{"formula": "Ga DB (As_2O back-bonded) near Al2O3/GaAs(001) with Ga termination", "case": "0.8 Å into the GaAs from interface 1, the upper cation-terminated (001) face of GaAs against Al2O3, total charge 0, reaction: Ga-H + H′2 → Ga-H′ + HH′", "xc": "r2SCAN+rVV10", "remark": "one path at one site in one model; the start was held apart, and is no minimum; a doubtful saddle; no saddle lies above both ends; not checked against measurements", "ETS − EIS [eV]": 0.00}
{"formula": "regular Si-O bonding site near the all-amorphous interface of HfO2 on SiO2", "case": "1.3 Å into the amorphous SiO2 from interface 1, total charge 0, reaction: Si-O + HF → Si-F + H-O", "xc": "HSE06", "remark": "one path at one site in one model; an end point may not be fully relaxed; more than one step, with one saddle converged; the path dips below its start; not checked against measurements", "ETS − EIS [eV]": 1.33}
{"formula": "Si dangling bond (three O back bonds) near the SiO2/Si(001) interface (model 2)", "case": "2.6 Å into the amorphous SiO2 from interface 1, total charge 0, reaction: among the atoms of Si• + HCl, a step that breaks H-Cl and Si-H and forms Si-H and Si-Cl", "xc": "RPBE", "remark": "one path at one site in one model; a more direct path may be much lower; not checked against measurements", "ETS − EIS [eV]": 1.45, "back-reaction barrier, Eb,rev [eV]": 0.48}
{"formula": "oxygen vacancy near the interface between Al2O3 and As-terminated In0.5Ga0.5As(001)", "case": "1.8 Å into the amorphous Al2O3 from interface 1, the upper As-terminated (001) face of In0.5Ga0.5As against Al2O3, total charge +1, reaction: H in the O vacancy → the vacancy + H on a nearby anion", "xc": "HISS", "remark": "one path at one site in one model; an end point may not be fully relaxed; may include a change elsewhere in the stack; more than one step, with one saddle converged; not checked against measurements", "ETS − EIS [eV]": 1.49}
{"formula": "O-vacancy defect near the interface of an amorphous La2O3 film on amorphous SiO2", "case": "0.3 Å into the amorphous SiO2 from interface 1, total charge +1, reaction: H in the O vacancy → the vacancy + H on a nearby anion", "xc": "HISS", "remark": "one path at one site in one model; not checked against measurements", "ETS − EIS [eV]": 2.11, "back-reaction barrier, Eb,rev [eV]": 0.20, "reaction energy [eV]": 1.91}
{"formula": "regular Si-O bonding site near the all-amorphous interface of SiO2 on InGaZnO4", "case": "0.4 Å into the amorphous InGaZnO4 from interface 1, total charge 0, reaction: among the atoms of Si-O + a free H atom, a step that breaks In-O, In-O and Zn-O and forms In-O, Zn-O, Zn-O and O-H", "xc": "r2SCAN+rVV10", "remark": "one path at one site in one model; a more direct path may be much lower; not checked against measurements", "ETS − EIS [eV]": 0.24}
{"formula": "Si dangling bond back-bonded to three O atoms near the interface of SiO2 on Si0.75Ge0.25(001) strained to Si", "case": "3.6 Å into the amorphous SiO2 from interface 2, total charge 0, reaction: Si-H + H′2 → Si-H′ + HH′", "xc": "HSE06", "remark": "one path at one site in one model; this method missed its lab check", "ETS − EIS [eV]": 2.34, "back-reaction barrier, Eb,rev [eV]": 2.70, "reaction energy [eV]": -0.35}
{"formula": "Si dangling bond bonded to three C atoms near the interface between nitrided SiO2 and the polar faces of 4H-SiC", "case": "0.7 Å into the 4H-SiC from interface 1, the Si face, (0001), of 4H-SiC against nitrided SiO2, total charge 0, reaction: Si• + H2O → Si-OH + H", "xc": "r2SCAN", "remark": "one path at one site in one model; the bonds that change differ from those named; not checked against measurements", "ETS − EIS [eV]": 0.81, "back-reaction barrier, Eb,rev [eV]": 0.81, "reaction energy [eV]": 0.01}
{"formula": "O-vacancy defect near the interface of an amorphous HfO2 film on amorphous In3GaZn2O8", "case": "1.2 Å into the amorphous In3GaZn2O8 from interface 1, total charge +1, reaction: H in the O vacancy → the vacancy + H on a nearby anion", "xc": "HISS", "remark": "one path at one site in one model; not checked against measurements", "ETS − EIS [eV]": 1.08}
{"formula": "O-vacancy defect near the interface of an amorphous HfO2 film on amorphous InGaZn4O7", "case": "1.0 Å into the amorphous HfO2 from interface 1, total charge 0, reaction: the O vacancy + H2 → 2 H on its cations", "xc": "r2SCAN", "remark": "one path at one site in one model; not checked against measurements", "ETS − EIS [eV]": 0.07, "back-reaction barrier, Eb,rev [eV]": 1.57, "reaction energy [eV]": -1.50}
{"formula": "Si DB backed by three N atoms near the interface of Si3N4 with the polar faces of GaN", "case": "5.1 Å into the amorphous Si3N4 from interface 2, the N face, (000-1), of GaN against Si3N4, total charge +1, reaction: Si-H + H on an anion → bare Si + H2", "xc": "r2SCAN", "remark": "one path at one site in one model; the H2 is bound to the site; not checked against measurements", "ETS − EIS [eV]": 1.98, "back-reaction barrier, Eb,rev [eV]": 0.03, "reaction energy [eV]": 1.95}
{"formula": "a Si dangling bond (backed by one Ge, one O and one Si) near the interface of HfO2/SiO2 on Si0.75Ge0.25(001) strained to Si", "case": "0.6 Å into the Si0.75Ge0.25 from interface 1, the upper (001) face of Si0.75Ge0.25 against SiO2, total charge 0, reaction: among the atoms of Si-Cl + H2O, a step that breaks Si-Cl and O-H and forms Si-O, Hf-Cl and O-H", "xc": "r2SCAN+rVV10", "remark": "one path at one site in one model; a more direct path may be much lower; not checked against measurements", "ETS − EIS [eV]": 1.96, "back-reaction barrier, Eb,rev [eV]": 3.96}
{"formula": "host-network oxygen near the interface of a-In3GaZn2O8 covered by a-Al2O3", "case": "0.4 Å into the amorphous Al2O3 from interface 2, total charge +1, reaction: O-H → H on another O, sought towards the channel's middle", "xc": "HISS", "remark": "one path at one site in one model; not checked against measurements", "ETS − EIS [eV]": 0.76, "back-reaction barrier, Eb,rev [eV]": 1.32, "reaction energy [eV]": -0.55}
{"formula": "V_N near the Al2O3/GaN(0001) interface", "case": "1.5 Å into the GaN from interface 1, the Ga face, (0001), of GaN against Al2O3, total charge +2, reaction: H in the N vacancy → the vacancy + H on a nearby anion", "xc": "r2SCAN", "remark": "one path at one site in one model; not checked against measurements", "ETS − EIS [eV]": 1.21, "back-reaction barrier, Eb,rev [eV]": 1.06, "reaction energy [eV]": 0.15}
{"formula": "SiO2 layer on Si0.5Ge0.5(001) strained to match silicon in-plane", "case": "Si dangling bond (backed by two Si and one Ge, a centre of the Pb family) near the interface, 0.9 Å into the Si0.5Ge0.5 from interface 1, total charge +1, reaction: Si-H + H in a bond of the channel → bare Si + H2", "xc": "HISS", "remark": "one path at one site in one model; the same calculation in HSE06 missed its lab check", "ETS − EIS [eV]": 1.59, "back-reaction barrier, Eb,rev [eV]": 0.85, "reaction energy [eV]": 0.74}
{"formula": "regular Al-O bonding site near the all-amorphous interface of ZrO2 on Al2O3", "case": "1.0 Å into the amorphous Al2O3 from interface 1, total charge 0, reaction: among the atoms of Al-O + HF, a step that breaks Zr-F, Zr-F, O-Al, O-H and Al-O and forms O-H, Al-F and Al-F", "xc": "HSE06", "remark": "one path at one site in one model; a more direct path may be much lower; an end point may not be fully relaxed; not checked against measurements", "ETS − EIS [eV]": 1.32, "back-reaction barrier, Eb,rev [eV]": 1.55}
{"formula": "O-vacancy defect near the interface of an amorphous HfO2 film on amorphous InGa3Zn2O8", "case": "2.6 Å into the amorphous InGa3Zn2O8 from interface 2, total charge 0, reaction: the O vacancy + H2 → 2 H on its cations", "xc": "r2SCAN+rVV10", "remark": "one path at one site in one model; the H2 is bound to the site; not checked against measurements", "ETS − EIS [eV]": 0.38, "back-reaction barrier, Eb,rev [eV]": 1.17, "reaction energy [eV]": -0.78}
{"formula": "a Ge dangling bond (backed by three Ge) near the interface of GeO2 on Ge(001)", "case": "0.9 Å into the Ge from interface 1, total charge +1, reaction: Ge-H + H in a bond of the channel → bare Ge + H2", "xc": "r2SCAN", "remark": "one path at one site in one model; an end point may not be fully relaxed; more than one step, with one saddle converged; the reactants have a lower arrangement; a lower spin state wasn't relaxed; not checked against measurements", "ETS − EIS [eV]": 1.01}
{"formula": "O-vacancy defect near the interface of an amorphous Al2O3 film on amorphous InGaZnO4", "case": "2.0 Å into the amorphous Al2O3 from interface 1, total charge +2, reaction: H in the O vacancy + H on a nearby anion → the vacancy + H2", "xc": "r2SCAN", "remark": "one path at one site in one model; not checked against measurements", "ETS − EIS [eV]": 1.42, "back-reaction barrier, Eb,rev [eV]": 0.42, "reaction energy [eV]": 0.99}
{"formula": "an O vacancy near the interface of amorphous Al2O3 on β-Ga2O3(-201)", "case": "0.7 Å into the amorphous Al2O3 from interface 2, total charge 0, reaction: the O vacancy + H2 → 2 H on its cations", "xc": "RPBE", "remark": "one path at one site in one model; not checked against measurements", "ETS − EIS [eV]": 0.30, "back-reaction barrier, Eb,rev [eV]": 1.33, "reaction energy [eV]": -1.03}
{"formula": "O-vacancy defect close to the Al2O3 (amorphous)/ZnO(11-20) heterointerface", "case": "5.5 Å into the ZnO from interface 1, total charge +1, reaction: H in the O vacancy → the vacancy + H on a nearby anion", "xc": "HSE06", "remark": "one path at one site in one model; not checked against measurements", "ETS − EIS [eV]": 2.00}
{"formula": "Si2=N• dangling bond near the Si4O5N2/Si(001) interface", "case": "3.7 Å into the amorphous Si4O5N2 from interface 2, total charge 0, reaction: N-H + H′2 → N-H′ + HH′", "xc": "HSE06", "remark": "one path at one site in one model; not checked against measurements", "ETS − EIS [eV]": 3.35, "back-reaction barrier, Eb,rev [eV]": 3.19, "reaction energy [eV]": 0.16}
{"formula": "regular Si-N bond near the interface of Si2N2O on Si(001)", "case": "2.2 Å into the amorphous Si2N2O from interface 1, total charge 0, reaction: Si-N + HF → Si-F + H-N", "xc": "HISS", "remark": "one path at one site in one model; the bonds that change differ from those named; may include a change elsewhere in the stack; more than one step, with one saddle converged; not checked against measurements", "ETS − EIS [eV]": 0.57, "back-reaction barrier, Eb,rev [eV]": 2.59}
{"formula": "an O vacancy near the interface of HfO2/SiO2 on Si(001)", "case": "2.6 Å into the amorphous SiO2 from interface 1, the upper (001) face of Si against SiO2, total charge 0, reaction: among the atoms of Si-Si + HF, a step that breaks F-H and forms Hf-O, O-Hf, Si-H and Si-F", "xc": "HSE06", "remark": "one path at one site in one model; a more direct path may be much lower; the reactants have a lower arrangement; not checked against measurements", "ETS − EIS [eV]": 0.79}
{"formula": "an N dangling bond (backed by two Si and one Ga) near the interface of Si3N4 on the polar faces of Al0.25Ga0.75N", "case": "1.1 Å into the amorphous Si3N4 from interface 1, the metal face, (0001), of Al0.25Ga0.75N against Si3N4, total charge 0, reaction: N• + H2 → N-H + H", "xc": "r2SCAN+rVV10", "remark": "one path at one site in one model; the released atom ends up bonded, not free; more than one step, with one saddle converged; not checked against measurements", "ETS − EIS [eV]": 0.18, "back-reaction barrier, Eb,rev [eV]": 1.89}